{"formula": "breaking of the W-O bond in a cluster model of WO3, WO2(OH)-OWO2OH, on reaction with H3PO4 in the aqueous phase", "case": "3 further explicit waters, etchant at 1 mol/L, a path on which the metal first binds the new group", "xc": "r2SCAN-D4/SMD//B3LYP-D4", "remark": "this method missed its lab check; the change with temperature is unreliable; the metal has fewer neighbors than in many solids, so may react far more easily than its film; the metal may hold too few waters; ωB97M-V's barriers on metals are below measured ones; forms with a further bridge, which can be much lower, were left out", "log10 of the pseudo-first-order Eyring rate constant per bond in s⁻¹ at 80 °C and 1 mol/L etchant": 5.4, "log10 of the pseudo-first-order Eyring rate constant per bond in s⁻¹ at 160 °C and 1 mol/L etchant": 6.7}
{"formula": "aqueous oxidation of the Si-Si bond of SiH(NH2)2-SiH3 (a cluster model of silicon-rich nitride) by peracetic acid", "case": "3 further explicit waters, etchant at 1 mol/L, multistep oxidation", "xc": "ωB97M-V/C-PCM//B3LYP-D4", "remark": "this method missed its lab check; the change with temperature is unreliable", "log10 of the pseudo-first-order Eyring rate constant per bond in s⁻¹ at 80 °C and 1 mol/L etchant": 5.1}
{"formula": "GeH2F-SiH3 + CH3C(O)OOH reaction in water (Ge-Si bond oxidation, cluster model of SiGe)", "case": "3 further explicit waters, etchant at 1 mol/L, multistep oxidation", "xc": "PBE0-D3(BJ)/SMD//B3LYP-D4", "remark": "this method missed its lab check; the change with temperature is unreliable; ωB97M-V's barriers for Ge and SiGe are far above those from measured etch rates", "log10 of the pseudo-first-order Eyring rate constant per bond in s⁻¹ at 80 °C and 1 mol/L etchant": -1.2}
{"formula": "B–O bond scission by HF(aq) in the B(OH)2-OSi(OH)3 cluster model of borosilicate glass", "case": "4 further explicit waters, etchant at 1 mol/L, associative path", "xc": "r2SCAN-D4/SMD//B3LYP-D4", "remark": "this method missed its lab check; the change with temperature is unreliable", "log10 of the pseudo-first-order Eyring rate constant per bond in s⁻¹ at 80 °C and 1 mol/L etchant": 5.3}
{"formula": "aqueous-phase hydrolytic cleavage of the Si–F bond of Si(OH)3-F with H3O⁺ as the acid", "case": "6 further explicit waters, etchant at 1 mol/L, associative path", "xc": "ωB97M-V/C-PCM//B3LYP-D4", "remark": "this method missed its lab check; the change with temperature is unreliable; probably too high, as the hydronium must stay beside the bond", "log10 of the pseudo-first-order Eyring rate constant per bond in s⁻¹ at 80 °C and 1 mol/L etchant": -2.1, "log10 of the pseudo-first-order Eyring rate constant per bond in s⁻¹ at 160 °C and 1 mol/L etchant": -1.4}
{"formula": "neutral hydrolysis of the Si–O bond in the Ti silicate model cluster SiF3-OTi(OH)3 in water", "case": "3 further explicit waters, in pure water, associative path", "xc": "PBE0-D3(BJ)/SMD//B3LYP-D4", "remark": "this method missed its lab check; the change with temperature is unreliable; the vibrations don't confirm a saddle; the metal has fewer neighbors than in many solids, so may react far more easily than its film; the metal may hold too few waters; forms with a further bridge, which can be much lower, were left out", "common logarithm of the transition-state theory (TST) rate per bond per second in pure water at 80 °C": 3.9, "common logarithm of the transition-state theory (TST) rate per bond per second in pure water at 160 °C": 3.8}
{"formula": "hydrolytic cleavage of the indium–oxygen bond of the In2O3 model compound InCl2(H2O)-OIn(OH)2(H2O) by H3O⁺ in aqueous acid", "case": "3 further explicit waters, etchant at 1 mol/L, hydrolysis", "xc": "LC-ωPBE-D3(BJ)/SMD//B3LYP-D4", "remark": "this method missed its lab check; the change with temperature is unreliable; the metal has fewer neighbors than in many solids, so may react far more easily than its film; the metal may hold too few waters; ωB97M-V's barriers on metals are below measured ones; forms with a further bridge, which can be much lower, were left out", "log10 of the pseudo-first-order Eyring rate constant per bond in s⁻¹ at 80 °C and 1 mol/L etchant": 7.2, "log10 of the pseudo-first-order Eyring rate constant per bond in s⁻¹ at 160 °C and 1 mol/L etchant": 8.1}
{"formula": "rupture of the Ge–O linkage of Ge(OH)3-OH by HF acting together with H3O⁺ in water", "case": "3 further explicit waters, etchant at 1 mol/L, its parts already together, associative path", "xc": "r2SCAN-D4/SMD//B3LYP-D4", "remark": "this method missed its lab check; the change with temperature is unreliable", "log10 of the Eyring rate constant per bond (s⁻¹) at 80 °C and 1 M preassociated etchant": 7.3}
{"formula": "reaction SiF3-SiH2SiH3 + OH⁻ (Si-Si cleavage, aqueous, Si cluster model)", "case": "3 further explicit waters, etchant at 1 mol/L, associative path", "xc": "ωB97M-V/C-PCM//B3LYP-D4", "remark": "this method missed its lab check; the change with temperature is unreliable", "log10 of the pseudo-first-order Eyring rate constant per bond in s⁻¹ at 80 °C and 1 mol/L etchant": 4.0}
{"formula": "hafnium–oxygen bond rupture by the combined action of HF and H3O⁺ in water for the HfF3–OSi(OH)3 cluster representing hafnium silicate", "case": "3 further explicit waters, etchant at 1 mol/L, its parts already together, a path on which the metal first binds the new group", "xc": "r2SCAN-D4/SMD//B3LYP-D4", "remark": "this method missed its lab check; the change with temperature is unreliable; B3LYP-D4 and ωB97M-V disagree, so the saddle may be misplaced; the metal has fewer neighbors than in many solids, so may react far more easily than its film; the metal may hold too few waters; ωB97M-V's barriers on metals are below measured ones; forms with a further bridge, which can be much lower, were left out", "log10 of the Eyring rate constant per bond (s⁻¹) at 80 °C and 1 M preassociated etchant": 8.0}
{"formula": "aqueous Si–N bond cleavage in Si(NH2)3-NHSiH3 (Si3N4 cluster model) by H2O with the assistance of H3PO4", "case": "3 further explicit waters, etchant at 1 mol/L, associative path", "xc": "PBE0-D3(BJ)/SMD//B3LYP-D4", "remark": "this method missed its lab check; the change with temperature is unreliable; probably overstates the barrier, as another protonated group would leave first; a lower path may exist; ωB97M-V's Si-N barriers are far below those from measured etch rates", "log10 of the pseudo-first-order Eyring rate constant per bond in s⁻¹ at 80 °C and 1 mol/L etchant": 7.6, "log10 of the pseudo-first-order Eyring rate constant per bond in s⁻¹ at 160 °C and 1 mol/L etchant": 8.5}
{"formula": "aqueous-phase scission of the aluminum–nitrogen bond in Al(OH)2(H2O)-NHAl(OH)2(H2O) (a molecular model for AlN) by the HF2⁻ ion", "case": "3 further explicit waters, etchant at 1 mol/L, a path on which the metal first binds the new group", "xc": "DLPNO-CCSD(T)/CBS//B3LYP-D4 plus ωB97M-V/SMD solvation", "remark": "this method missed its lab check; the change with temperature is unreliable; the metal has fewer neighbors than in many solids, so may react far more easily than its film; the metal may hold too few waters; ωB97M-V's barriers on metals are below measured ones; forms with a further bridge, which can be much lower, were left out", "log10 of the pseudo-first-order Eyring rate constant per bond in s⁻¹ at 80 °C and 1 mol/L etchant": 6.9}
{"formula": "F⁻-induced Si–Sn bond scission in the SiGeSn model cluster SiH2(OH)-SnH3 in water", "case": "3 further explicit waters, etchant at 1 mol/L, associative path", "xc": "r2SCAN-D4/SMD//B3LYP-D4", "remark": "this method missed its lab check; the change with temperature is unreliable; rough, as its top isn't a saddle", "log10 of the pseudo-first-order Eyring rate constant per bond in s⁻¹ at 80 °C and 1 mol/L etchant": 6.3}
{"formula": "Si–N bond scission by aqueous HF/HCl in the SiN_x model cluster Si(NHSiH3)2(NH2)-NHSiH3", "case": "3 further explicit waters, etchant at 1 mol/L, its parts already together, associative path", "xc": "ωB97M-V/C-PCM//B3LYP-D4", "remark": "this method missed its lab check; the change with temperature is unreliable; ωB97M-V's Si-N barriers are far below those from measured etch rates", "log10 of the Eyring rate constant per bond (s⁻¹) at 80 °C and 1 M preassociated etchant": 8.1}
{"formula": "the aqueous cleavage of the Si-N bond of Si(OH)3-NHSiH3 (a cluster model of silicon nitride) by H3PO4", "case": "4 further explicit waters, etchant at 1 mol/L, associative path", "xc": "LC-ωPBE-D3(BJ)/SMD//B3LYP-D4", "remark": "this method missed its lab check; the change with temperature is unreliable; ωB97M-V's Si-N barriers are far below those from measured etch rates", "log10 of the pseudo-first-order Eyring rate constant per bond in s⁻¹ at 80 °C and 1 mol/L etchant": 5.2, "log10 of the pseudo-first-order Eyring rate constant per bond in s⁻¹ at 160 °C and 1 mol/L etchant": 4.8}
{"formula": "aqueous cleavage of the Si-Ge bond of SiH2-Ge on an edge of a ten-atom cage cut from silicon and capped with H, as on a (100) face, with Si elsewhere (a cluster model of SiGe) by OH⁻", "case": "3 further explicit waters, etchant at 1 mol/L, direct path with no adduct", "xc": "ωB97M-V/C-PCM//B3LYP-D4", "remark": "this method missed its lab check; the change with temperature is unreliable; ωB97M-V's barriers for Ge and SiGe are far above those from measured etch rates", "log10 of the pseudo-first-order Eyring rate constant per bond in s⁻¹ at 80 °C and 1 mol/L etchant": 4.0}
{"formula": "the aqueous cleavage of the Si-Si bond of SiF3-SiH2F (a cluster model of silicon) by F⁻", "case": "3 further explicit waters, etchant at 1 mol/L, associative path", "xc": "r2SCAN-D4/SMD//B3LYP-D4", "remark": "this method missed its lab check; the change with temperature is unreliable; rough, as its top isn't a saddle", "log10 of the pseudo-first-order Eyring rate constant per bond in s⁻¹ at 80 °C and 1 mol/L etchant": 2.1}
{"formula": "oxidation by aqueous HO2⁻ of the Ge–Ge bond in germanium modeled as a Ge(GeH3)(OH)F–GeH3 cluster", "case": "3 further explicit waters, etchant at 1 mol/L, multistep oxidation", "xc": "LC-ωPBE-D3(BJ)/SMD//B3LYP-D4", "remark": "this method missed its lab check; the change with temperature is unreliable; ωB97M-V's barriers for Ge and SiGe are far above those from measured etch rates", "log10 of the pseudo-first-order Eyring rate constant per bond in s⁻¹ at 80 °C and 1 mol/L etchant": -1.3}
{"formula": "the aqueous cleavage of the Si-O bond of Si(CH2CH2CF3)(CH3)2-OSiH3 (a cluster model of a silylated oxide or low-k film) by H3PO4", "case": "3 further explicit waters, etchant at 1 mol/L, direct path with no adduct", "xc": "PBE0-D3(BJ)/SMD//B3LYP-D4", "remark": "this method missed its lab check; the change with temperature is unreliable", "log10 of the pseudo-first-order Eyring rate constant per bond in s⁻¹ at 80 °C and 1 mol/L etchant": -4.5, "log10 of the pseudo-first-order Eyring rate constant per bond in s⁻¹ at 160 °C and 1 mol/L etchant": -3.3}
{"formula": "neutral hydrolysis of the Si–O bond in the Al silicate model cluster Si(OH)3-OAl(OH)2(H2O) in water", "case": "3 further explicit waters, in pure water, associative path", "xc": "LC-ωPBE-D3(BJ)/SMD//B3LYP-D4", "remark": "this method missed its lab check; the change with temperature is unreliable; the metal has fewer neighbors than in many solids, so may react far more easily than its film; the metal may hold too few waters; forms with a further bridge, which can be much lower, were left out", "common logarithm of the transition-state theory (TST) rate per bond per second in pure water at 80 °C": 1.9, "common logarithm of the transition-state theory (TST) rate per bond per second in pure water at 160 °C": 3.0}
{"formula": "the aqueous oxidation of the Ge-Si bond of Ge(OH)2F-SiH3 (a cluster model of SiGe) by HO2⁻", "case": "3 further explicit waters, etchant at 1 mol/L, multistep oxidation", "xc": "r2SCAN-D4/SMD//B3LYP-D4", "remark": "this method missed its lab check; the change with temperature is unreliable; another path, with a much lower barrier, may be taken instead; ωB97M-V's barriers for Ge and SiGe are far above those from measured etch rates", "log10 of the pseudo-first-order Eyring rate constant per bond in s⁻¹ at 80 °C and 1 mol/L etchant": 7.0}
{"formula": "the aqueous oxidation of the Si-H bond of SiH2(CH3)-H (a cluster model of hydrogen-rich SiC or SiCO) by H2O2", "case": "3 further explicit waters, etchant at 1 mol/L, one-step oxidation", "xc": "LC-ωPBE-D3(BJ)/SMD//B3LYP-D4", "remark": "this method missed its lab check; the change with temperature is unreliable", "log10 of the pseudo-first-order Eyring rate constant per bond in s⁻¹ at 80 °C and 1 mol/L etchant": -12.4}
{"formula": "F⁻-induced Si–N bond scission in the SiCN model cluster Si(OH)3-N(CH3)SiH3 in water", "case": "3 further explicit waters, etchant at 1 mol/L, associative path", "xc": "PBE0-D3(BJ)/SMD//B3LYP-D4", "remark": "this method missed its lab check; the change with temperature is unreliable; ωB97M-V's Si-N barriers are far below those from measured etch rates", "log10 of the pseudo-first-order Eyring rate constant per bond in s⁻¹ at 80 °C and 1 mol/L etchant": 1.8}
{"formula": "hydrolytic cleavage of the indium–nitrogen bond of the InN model compound InCl2(H2O)-NHIn(OH)2(H2O) by H3O⁺ in aqueous acid", "case": "3 further explicit waters, etchant at 1 mol/L, hydrolysis", "xc": "r2SCAN-D4/SMD//B3LYP-D4", "remark": "this method missed its lab check; the change with temperature is unreliable; the metal has fewer neighbors than in many solids, so may react far more easily than its film; the metal may hold too few waters; ωB97M-V's barriers on metals are below measured ones; forms with a further bridge, which can be much lower, were left out", "log10 of the pseudo-first-order Eyring rate constant per bond in s⁻¹ at 80 °C and 1 mol/L etchant": 3.1, "log10 of the pseudo-first-order Eyring rate constant per bond in s⁻¹ at 160 °C and 1 mol/L etchant": 4.7}
{"formula": "aqueous reaction MoO2(OH)-NHMoO2OH + F⁻ (Mo–N cleavage, cluster model of an oxidized Mo nitride surface)", "case": "3 further explicit waters, etchant at 1 mol/L, a path on which the metal first binds the new group", "xc": "r2SCAN-D4/SMD//B3LYP-D4", "remark": "this method missed its lab check; the change with temperature is unreliable; the metal has fewer neighbors than in many solids, so may react far more easily than its film; the metal may hold too few waters; ωB97M-V's barriers on metals are below measured ones; forms with a further bridge, which can be much lower, were left out", "log10 of the pseudo-first-order Eyring rate constant per bond in s⁻¹ at 80 °C and 1 mol/L etchant": 10.4}
{"formula": "aqueous cleavage of the Si-O bond of Si(OSi(OH)3)(OH)2-OSi(OH)3 (a cluster model of SiO2) by water (helped by H3PO4)", "case": "3 further explicit waters, etchant at 1 mol/L, associative path", "xc": "LC-ωPBE-D3(BJ)/SMD//B3LYP-D4", "remark": "this method missed its lab check; the change with temperature is unreliable", "log10 of the pseudo-first-order Eyring rate constant per bond in s⁻¹ at 80 °C and 1 mol/L etchant": -0.1, "log10 of the pseudo-first-order Eyring rate constant per bond in s⁻¹ at 160 °C and 1 mol/L etchant": -0.2}
{"formula": "the aqueous cleavage of the Zn-O bond of Zn(OH)(H2O)2-OZn(OH)(H2O)2 (a cluster model of an oxide of In, Ga, Zn or Sn, such as IGZO or ITO) by HF2⁻ with NH4⁺", "case": "3 further explicit waters, etchant at 1 mol/L, its parts already together, a path on which the metal first binds the new group", "xc": "r2SCAN-D4/SMD//B3LYP-D4", "remark": "this method missed its lab check; the change with temperature is unreliable; the metal has fewer neighbors than in many solids, so may react far more easily than its film; the metal may hold too few waters; ωB97M-V's barriers on metals are below measured ones; forms with a further bridge, which can be much lower, were left out", "log10 of the Eyring rate constant per bond (s⁻¹) at 80 °C and 1 M preassociated etchant": 4.9}
{"formula": "the aqueous cleavage of the Si-N bond of Si(OH)F2-NHSiH3 (a cluster model of silicon nitride) by H2F3⁻", "case": "3 further explicit waters, etchant at 1 mol/L, associative path", "xc": "ωB97M-V/C-PCM//B3LYP-D4", "remark": "this method missed its lab check; the change with temperature is unreliable; ωB97M-V's Si-N barriers are far below those from measured etch rates", "log10 of the pseudo-first-order Eyring rate constant per bond in s⁻¹ at 80 °C and 1 mol/L etchant": 6.7}
{"formula": "hydrolysis of Si-O in Si(OH)3-OH by water with NH3 assisting, in aqueous solution", "case": "3 further explicit waters, etchant at 1 mol/L, associative path", "xc": "DLPNO-CCSD(T)/CBS//B3LYP-D4 plus ωB97M-V/SMD solvation", "remark": "this method missed its lab check; the change with temperature is unreliable", "log10 of the pseudo-first-order Eyring rate constant per bond in s⁻¹ at 80 °C and 1 mol/L etchant": 1.7}
{"formula": "aqueous cleavage of the In-O bond of In(OH)2(H2O)-OSn(OH)3 (a cluster model of an oxide of In, Ga, Zn or Sn, such as IGZO or ITO) by HF with H3O⁺", "case": "3 further explicit waters, etchant at 1 mol/L, its parts already together, a path on which the metal first binds the new group", "xc": "PBE0-D3(BJ)/SMD//B3LYP-D4", "remark": "this method missed its lab check; the metal has fewer neighbors than in many solids, so may react far more easily than its film; the metal may hold too few waters; ωB97M-V's barriers on metals are below measured ones; forms with a further bridge, which can be much lower, were left out", "log10 of the Eyring rate constant per bond (s⁻¹) at 25 °C and 1 M preassociated etchant": 4.0}
{"formula": "the aqueous cleavage of the Si-Br bond of Si(SiH3)3-Br (a cluster model of silicon after a halogen's etch) by acid hydrolysis with H3O⁺", "case": "1 further explicit water, etchant at 1 mol/L, associative path", "xc": "r2SCAN-D4/SMD//B3LYP-D4", "remark": "this method missed its lab check; the change with temperature is unreliable; rough, as its top isn't a saddle; with so few waters the barrier may be far off", "log10 of the pseudo-first-order Eyring rate constant per bond in s⁻¹ at 80 °C and 1 mol/L etchant": -6.7, "log10 of the pseudo-first-order Eyring rate constant per bond in s⁻¹ at 160 °C and 1 mol/L etchant": -4.5}
{"formula": "the aqueous cleavage of the Al-P bond of Al(OH)2(H2O)-PH2 (a cluster model of AlP) by H3PO4", "case": "3 further explicit waters, etchant at 1 mol/L, a path on which the metal first binds the new group", "xc": "r2SCAN-D4/SMD//B3LYP-D4", "remark": "this method missed its lab check; the change with temperature is unreliable; the metal has fewer neighbors than in many solids, so may react far more easily than its film; the metal may hold too few waters; ωB97M-V's barriers on metals are below measured ones", "log10 of the pseudo-first-order Eyring rate constant per bond in s⁻¹ at 80 °C and 1 mol/L etchant": 10.0, "log10 of the pseudo-first-order Eyring rate constant per bond in s⁻¹ at 160 °C and 1 mol/L etchant": 10.5}